Simulation summary

With r2SCAN+rVV10, we obtain for monoclinic BiPtAlSe₄ in P2₁/m a formation energy of -0.56 eV per atom.
Calculations on Pt$_{7}$Al$_{3}$O$_{6}$ in P$\bar{3}$m1 with DFT (r2SCAN) yield a density of 13.78 g/cm³, an energy above competing phases of 41 meV/atom, a cohesive energy of 5.84 eV/atom and a states at Fermi level of 0.52 per eV per atom.
Calculations on Zn$_{3}$CoTaN$_{4}$ in P2$_{1}$/c with DFT (r2SCAN) yield a calculated band gap of 1.26 eV.
With DFT (r2SCAN), we obtain for Ti$_{3}$Nb$_{2}$Mn$_{5}$ in R$\bar{3}$m (without spin polarization) a formation energy of 0.03 eV per atom.
With r2SCAN+rVV10, we obtain for Pd3SnO5 in Pmmm a volume of 12.8 Å³ per atom.
With DFT (r2SCAN), we obtain for the (101) surface of NaLiHgO2 in P4/nmm an ionization potential of 4.66 eV.
With DFT (PBEsol), we obtain for the (103) surface of Co2Rh in Pnma a surface energy of 2.67 J/m².
Calculations on Cu$_{2}$PtRuO$_{5}$ in Pm with DFT (r2SCAN) yield a volume of 11.4 Å³ per atom.
Calculations on Ca$_{4}$SnO$_{5}$ in P2$_{1}$/m with DFT (r2SCAN) yield a formation energy of -2.82 eV per atom.
Calculations on CaCo$_{3}$Cu$_{5}$ in P2/m with DFT (r2SCAN) yield a formation energy of -0.02 eV per atom.
Calculations on the (201) surface of Sn4SbSe7 in Cm with r2SCAN+rVV10 yield a surface energy of 0.28 J/m².
With DFT (r2SCAN), we obtain for Nb$_{2}$MoO$_{6}$ in P6$_{3}$/mcm a net magnetic moment of 0.44 μB per atom.
With r2SCAN+U+rVV10, we obtain for TiNb$_{2}$O$_{6}$ in P4$_{2}$/mnm a largest atomic moment of 0.73 μB, a magnetisation of 0.22 T, a size of the spin polarisation at Fermi level of 96 % and a lead of parallel spins over the best other order of 11 meV per magnetic atom.
Calculations on SnOS in P2/m with r2SCAN+rVV10 yield a net magnetic moment of 0.00 μB per atom.
Calculations on AuSn5Ge in P1 (no spin) with DFT (r2SCAN) yield a formation energy of -0.01 eV per atom.
Calculations on rock-salt AlSb (without spin polarization) with r2SCAN+rVV10 yield a density of 5.31 g/cm³, a cohesive energy of 3.24 eV/atom and a states at Fermi level of 0.50 per eV per atom. In the lab, AlSb (F-43m) shows a density of 4.28 g/cm³. In the lab, AlSb (zincblende, F-43m) shows a cohesive energy of 165 kcal/mol.
With DFT (r2SCAN), we obtain for ScCr$_{2}$Co in Imma a largest atomic moment of 2.83 μB, a magnetisation of 0.00 T and a size of the spin polarisation at Fermi level of 0.00 %.
With DFT (PBEsol), we obtain for PrH3 in Pnnm a shear modulus of 42 GPa and a Young's modulus of 108 GPa.
With DFT (r2SCAN), we obtain for Na$_{3}$BP$_{2}$O$_{8}$ in C2/c a net magnetic moment of 0.00 μB per atom.
With r2SCAN+rVV10, we obtain for NiHf$_{2}$GeTe$_{5}$ in P6$_{3}$/mmc a volume of 26.0 Å³ per atom.
With DFT (r2SCAN), we obtain for ZrMn$_{2}$FeRh$_{4}$Ga$_{2}$ in C2/m a shear modulus of 53 GPa and a Young's modulus of 144 GPa.
Calculations on ZrNb$_{3}$Fe$_{8}$ in P$\bar{4}$m2 with DFT (r2SCAN) yield a bulk modulus of 164 GPa.
Calculations on MoSbS4 in P1 with r2SCAN+rVV10 yield a density of 4.16 g/cm³, an energy above competing phases of 74 meV/atom and a cohesive energy of 4.07 eV/atom.
Calculations on Os$_{2}$Si$_{3}$ in P$\bar{4}$c2 with DFT (r2SCAN) yield a net magnetic moment of 0.00 μB per atom.
Calculations on NiNbF$_{8}$ in P1 with r2SCAN+U+rVV10 yield a density of 3.94 g/cm³ and an energy above competing phases of 14 meV/atom.
Calculations on Be2V(PO4)2 in P21/c with r2SCAN+U yield a density of 3.29 g/cm³ and an energy above competing phases of 65 meV/atom.
Calculations on FeNi$_{2}$Ge$_{3}$ (010) in Pnma with DFT (PBEsol) yield a surface energy of 1.62 J/m².
Calculations on MgTaSbO6 in P-421m with r2SCAN+rVV10 yield a volume of 11.3 Å³ per atom.
With DFT (r2SCAN), we obtain for Ag2HfGeO5 in Pnma a calculated least direct gap of 1.55 eV.
With DFT (r2SCAN), we obtain for MnGeSi2N5 in C2/m a volume of 11.2 Å³ per atom.
With DFT (r2SCAN), we obtain for Cs$_{3}$SI in P4/nmm a net magnetic moment of 0.00 μB per atom.
Calculations on Nb$_{4}$VN$_{6}$ in P$\bar{3}$1m with DFT (r2SCAN) (remark: the magnetic order is undecided) yield a largest atomic moment of 0.97 μB, a magnetisation of 0.10 T, a size of the spin polarisation at Fermi level of 74 % and a lead of parallel spins over the best other order of -1 meV per magnetic atom.